vanadium tin sulfide VSnS4 (space group P2_1/c), (001) facet, 9.3 Å thick by hybrid DFT (HSE06) => computed energy gap 0.00 eV
lanthanum bismuth aluminum oxide LaBiAl2O6 (space group R32), tin incorporated on the bismuth sublattice, 1 out of 4 by DFT (r2SCAN) => a 5.355 Å, lattice constant c 13.04 Å, mean dopant-site bond length (CN = 3) 2.292 Å, change in cell volume per atom -0.241 %
silver copper fluoride AgCuF6 (space group P312) by DFT-PBEsol => largest single-site spin moment (m_max) 0.626 Bohr magnetons
Sn2Ga3IrScY2 (space group Amm2) by PET-MAD-S 1.6 (machine-learned potential) => ΔHf -0.78 eV atom⁻¹
beryllium phosphide BeP2 (space group P4_12_12), (001) facet, 8.5 Å thick by hybrid DFT (HSE06) => electron affinity χ 3.91 eV
Ru5CoAl6 (space group P4/mmm), neutral Co-on-Ru antisite (site 2 of 3), 24-atom cell by DFT-PBEsol => D(E) averaged from about 0.4 eV below to about 0.4 eV above EF 0.699 states/eV per atom
In2SSeTe, sheet by HISS => computed electronic gap between occupied and empty levels 0.142 eV
intermetallic Mg2TiAu3(101) surface (space group P4/mmm), 6.0 Å thick by TM (remark: doubtful) => D(E) averaged from about 0.2 eV below to about 0.2 eV above EF 0.586 states/eV per atom, spin polarisation in the vicinity of the Fermi level 10.93 %